Simulation summary

Task: estimate the r²SCAN result for K2Au3 in Immm (+2.4% (001) biaxial strain) (remark: doubtful).
Answer: largest K–ligand distance in the first coordination shell 3.935 Å

Q: What does PBEsol give for LaAuAl3 in I4mm (at 1.5 GPa)?
A: The volume change is -1.548 %.

Q: What does SevenNet-l3i5 (machine-learned potential) give for Zr2WVO8 in Cmmm (remark: without LO-TO splitting)?
A: The top zone-centre optical mode is 788 cm^-1.

Q: What does PBE+D3(BJ) give for W3MoS7Se in P3m1 (-1% (0001) biaxial strain)?
A: The elastic strain energy is 3.243 meV per atom and the ⟨σ∥⟩ (tension positive) is -2.996 GPa.